{"compound": "tetragonal FeRb₂IF₆", "space_group": "I4/mmm", "method": "r2SCAN+U", "in-plane (ab) electron effective mass [mₑ]": 29, "electron effective mass along c [mₑ]": 1.7}
{"compound": "Cu2Ti3W(PO4)6", "space_group": "P1", "method": "r2SCAN+U", "electron effective mass at 13° from [10−1] [mₑ]": 24}
{"compound": "hexagonal LiAl₂O₆H₆Br", "method": "r2SCAN+rVV10", "in-plane (ab) electron effective mass [mₑ]": 0.47, "electron effective mass along c [mₑ]": 0.57}
{"compound": "triclinic C₃₂H₂₀N₄", "space_group": "P-1", "method": "r2SCAN+rVV10", "effective mass of electrons in the [10−1] direction [mₑ]": 1.1, "electron mass in a direction 29° away from the perpendicular to the b–c plane [mₑ]": 4.8}
{"compound": "rhombohedral MgTeF₆", "space_group": "R-3", "method": "r2SCAN meta-GGA", "in-plane (ab) electron effective mass [mₑ]": 1.5, "electron effective mass along c [mₑ]": 1.4}
{"compound": "monoclinic C₅H₄NBr₃", "space_group": "C2/m", "method": "r2SCAN+rVV10", "me*[010] [mₑ]": 5.0, "electron mass in a direction 9° away from the perpendicular to the b–c plane [mₑ]": 13, "electron m* at 9° relative to the c axis [mₑ]": 25}
{"compound": "monoclinic BeLiRbH₄", "space_group": "P2₁/m", "method": "r2SCAN meta-GGA", "electron m* at 5° relative to the c axis [mₑ]": 0.77, "me*[010] [mₑ]": 1.0, "electron mass in a direction 5° away from the perpendicular to the b–c plane [mₑ]": 3.0}
{"compound": "monoclinic YDyLi₂S₄", "space_group": "P2/m", "method": "r2SCAN meta-GGA", "electron mass in a direction 6° away from the perpendicular to the b–c plane [mₑ]": 0.57, "electron effective mass perpendicular to that direction [mₑ]": 0.46}
{"compound": "triclinic Cr₂Li₆O₇", "space_group": "P-1", "method": "r2SCAN+U", "electron m* at 7° relative to the c axis [mₑ]": 4.4, "electron effective mass at 6° from the a axis [mₑ]": 43}
{"compound": "monoclinic IrLi₂Na₂O₄", "space_group": "C2/m", "method": "r2SCAN meta-GGA", "me*[010] [mₑ]": 1.0, "electron effective mass at 16° from the normal to the ab plane [mₑ]": 2.7, "electron effective mass at 16° from the a axis [mₑ]": 9.8}
{"compound": "monoclinic C₆H₁₄CuN₂O₅", "space_group": "C2/c", "method": "r2SCAN+rVV10", "effective electron mass in the a direction [mₑ]": 12, "me*[010] [mₑ]": 20}
{"compound": "orthorhombic K₈Sb₂Te", "space_group": "Immm", "method": "r2SCAN+rVV10", "effective electron mass in the a direction [mₑ]": 0.21, "me*[010] [mₑ]": 0.22, "electron effective mass along c [mₑ]": 0.22}
{"compound": "triclinic C₂₄H₃₀N₂O₆", "space_group": "P1", "method": "r2SCAN+rVV10", "effective electron mass in the a direction [mₑ]": 2.7}
{"compound": "monoclinic Rb₂SiOSe₂", "space_group": "C2/m", "method": "r2SCAN+rVV10", "electron effective mass at 14° from the a axis [mₑ]": 0.28, "electron effective mass at 14° from the normal to the ab plane [mₑ]": 0.35, "me*[010] [mₑ]": 0.49}
{"compound": "orthorhombic ordered Cs₀.₅Na₂.₅Sb", "space_group": "Immm", "method": "r2SCAN+rVV10", "me*[010] [mₑ]": 0.16, "electron effective mass along c [mₑ]": 0.16, "effective electron mass in the a direction [mₑ]": 0.18}
{"compound": "Sr2SnS4", "space_group": "Ama2", "method": "r2SCAN+rVV10", "electron effective mass along c [mₑ]": 0.45, "effective electron mass in the a direction [mₑ]": 0.63, "me*[010] [mₑ]": 0.67}